Calculated properties

crystal, theory, remark, result
Re(0001) on TiC(001) (rock salt structure), r2SCAN+rVV10, -, interface separation energy 3.80 J/m^2; work of adhesion (capped at twice the metal surface energy) 3.80 J/m^2; wetting angle θ 79.3 degrees; interface spacing 1.64 Å
FeCo(110) contact to trigonal Si3N4(10-10), r2SCAN+rVV10 with HSE06 band edges, this method failed a lab check: a barrier's change between two metals on one substrate, electron injection barrier 4.24 eV; hole injection barrier 1.90 eV
cubic HfO2(110) grown on XeIF7(112), r2SCAN+rVV10 with HSE06 band edges, -, ΔEv (HfO2 relative to XeIF7) 1.24 eV; ΔEc (HfO2 relative to XeIF7) 1.98 eV
CoCr2O4(100)/BiOI(001), r2SCAN+rVV10, -, closest atomic contact across the interface 2.82 Å
CoF2(110) grown on Cu2HgSiS4(110), r2SCAN+rVV10 with HSE06 band edges, -, ΔEv (CoF2 relative to Cu2HgSiS4) -1.78 eV; ΔEc (CoF2 relative to Cu2HgSiS4) 1.54 eV
cubic CdSe(111)A grown on GeSb2Te4(0001), r2SCAN+rVV10 with HSE06 band edges, -, ΔEv (CdSe relative to GeSb2Te4) -0.448 eV; ΔEc (CdSe relative to GeSb2Te4) 0.715 eV
"BeO2H2(001)/SnO2(100), coincidence cell 2", r2SCAN+rVV10, -, work of separation per unit area 1.48 J/m^2; closest atomic contact across the interface 1.56 Å; potential step due to the interface dipole -1.41 eV
MgPd(100)/SiO2(001) [P41212], r2SCAN+rVV10, -, closest atomic contact across the interface 2.01 Å
P213 CoSi(111) on P63mc GaN(10-10), r2SCAN+rVV10 with HSE06 band edges, this method failed a lab check: a barrier's change between two metals on one substrate, electron injection barrier 1.60 eV; hole injection barrier 1.60 eV
TiIr3(100)/BiO2(100), r2SCAN+rVV10, -, closest atomic contact across the interface 1.84 Å; potential step due to the interface dipole 1.61 eV
SiC(110) [F-43m]/BAs(110), r2SCAN+rVV10, -, work of separation per unit area 2.41 J/m^2; closest atomic contact across the interface 1.55 Å; potential step due to the interface dipole 0.0119 eV
Au in Cu at 500 K, r2SCAN, -, grain-boundary segregation free energy ΔG_seg -0.330 eV; GB segregation energy at the energetically preferred site -0.631 eV; excess volume per solute atom 7.04 Å3